Calculated properties

r2SCAN+U predicts that Fe2OF3 (space group C2/m, no. 12) has a formation enthalpy of -2.30 eV/atom. PBE predicts that the indium arsenide InAs (space group P4/nmm, no. 129) has a density of 6.26 g/cm³, an E_compound − E_competing phases of 261 meV per atom, a cohesive energy (E_coh) of 2.62 eV/atom and a DOS at EF of 0.26 per eV per atom. In the lab, InAs (F-43m) shows a density of 5.67 g/cm³. In the lab, InAs (zinc blende, F-43m) shows a cohesive energy of 549 kJ/mol. HSE06 predicts that Cs2VP2 (space group Ibam) has a formation enthalpy of -0.63 eV/atom. G0W0 from r2SCAN predicts that CsAsF6 (space group R-3, no. 148) (start: r²SCAN) has a minimum over k of Ec(k) − Ev(k) in r2SCAN-based G0W0 of 11.40 eV and an offset of the smallest direct gap above the band gap in G0W0 starting from r2SCAN of 0.10 eV. r2SCAN predicts that the barium tantalum tungsten oxide BaTaWO6 (space group P2/m, no. 10) (no spin) has a formation enthalpy of -2.88 eV/atom. r2SCAN predicts that the magnesium aluminum sulfide MgAl2S4 (space group Imma, no. 74) has a formation enthalpy of -1.36 eV/atom. r2SCAN predicts that the lanthanum nickel phosphide LaNiP (space group P63/mmc, no. 194) has a formation enthalpy of -1.26 eV/atom. r2SCAN gives S4As2F12 (space group C2/m, no. 12) a density of 2.85 g/cm³, an E_compound − E_competing phases of 14 meV per atom and a cohesive energy (E_coh) of 3.32 eV/atom. r2SCAN gives Y2InGe2 (space group P4/mbm) a net magnetization of 0.00 Bohr magnetons per atom. r2SCAN gives the Fe-Co-Ni compound Fe2CoNi (space group Fm-3m, no. 225) a shear elastic modulus of 48 GPa. r2SCAN predicts that CrBiTeO6 (space group P312, no. 149) has a net magnetization of 0.00 Bohr magnetons per atom. r2SCAN gives CsAlC2O6 (space group R-3c, no. 167) a bulk modulus B of 65 GPa. PBE gives the iron gallium chromium oxide FeGaCrO6 (space group I212121, no. 24) a mean atomic volume of 30.1 Å3/atom. r2SCAN+rVV10 predicts that RhO2H (space group Pmn21, no. 31) has a mean atomic volume of 8.2 Å3/atom. r2SCAN gives the titanium molybdenum silicide Ti2MoSi6 (space group Fddd, no. 70) a net magnetization of 0.00 Bohr magnetons per atom. HSE06 gives the yttrium zinc phosphide YZn3P3 (space group P63/mmc, no. 194) a formation enthalpy of -0.74 eV/atom. PBE gives the barium lanthanum tantalum oxide Ba2LaTaO6 (space group C2/m, no. 12) a net magnetization of 0.00 Bohr magnetons per atom. r2SCAN+rVV10 predicts that Na2OH6F6 (space group P21/c) has a density of 2.09 g/cm³, an E_compound − E_competing phases of 16 meV per atom and a cohesive energy (E_coh) of 3.58 eV/atom. r2SCAN+rVV10 predicts that Cr2SeBr3 (space group Cc, no. 9) has a mean atomic volume of 24.6 Å3/atom. r2SCAN predicts that Na2(NO2)(NO3) (space group P1) has a density of 2.14 g/cm³ and a cohesive energy (E_coh) of 3.82 eV/atom. r2SCAN predicts that the zinc tungsten oxide Zn2W3O8 (space group R3m, no. 160) has a formation enthalpy of -1.87 eV/atom. r2SCAN predicts that the cesium vanadium antimonide CsV4Sb12 (space group Im-3, no. 204) has a density of 6.48 g/cm³, an E_compound − E_competing phases of 98 meV per atom, a cohesive energy (E_coh) of 3.06 eV/atom and a DOS at EF of 0.81 per eV per atom. PBE predicts that the La-Y-Ni-Zn compound LaYNiZn3 (space group Cm, no. 8) has a net magnetization of 0.00 Bohr magnetons per atom. r2SCAN+rVV10 gives K4Hf3Sn2S10 (space group P-1) a mean atomic volume of 25.2 Å3/atom. r2SCAN gives KRhP (space group P4/nmm) a formation enthalpy of -0.73 eV/atom. r2SCAN+U gives Fe2NaOF5 (space group Imm2, no. 44) a mean atomic volume of 12.6 Å3/atom. r2SCAN predicts that the barium manganese oxide Ba3Mn2O8 (space group R-3m, no. 166) has a net magnetization of 0.00 Bohr magnetons per atom. PBEsol+DMFT at 600 K with a fixed double counting, paramagnetic predicts that the barium iron phosphide BaFe2P2 (space group I4/mmm, no. 139) (double counting: fixed, kelvin: 600) has a paramagnetic DMFT band gap of 0.0 eV, a DMFT mass enhancement of 1.7, a DMFT Sommerfeld coefficient per mole of formula units of 12.7 mJ/(mol K²), a maximum persistent local moment μ_loc (one Cartesian component, paramagnetic DMFT) of 0.6 Bohr magnetons and a largest DMFT instantaneous on-site magnetic moment (z component) of 1.91 Bohr magnetons. HSE06 predicts that the barium magnesium iodide BaMgI4 (space group I41/a, no. 88) has a calculated min. direct gap of 4.54 eV. HSEsol predicts that gamma-CuBr has a formation enthalpy of -0.49 eV/atom. Measurements on CuBr (F-43m) find a formation enthalpy of -25.1 kcal/mol (sphalerite, 298 K). r2SCAN+rVV10 predicts that CdBiO2I (space group P21/m, no. 11) has a density of 7.30 g/cm³, an E_compound − E_competing phases of -4 meV per atom and a cohesive energy (E_coh) of 3.40 eV/atom. r2SCAN gives KLaAl2Si2 (space group P-3m1) a mean atomic volume of 25.7 Å3/atom.